Simulation summary

With SevenNet-l3i5 (machine-learned potential), we obtain for In12Mn (space group No. 204) (remark: without LO-TO splitting) a top zone-centre optical mode of 89 1/cm.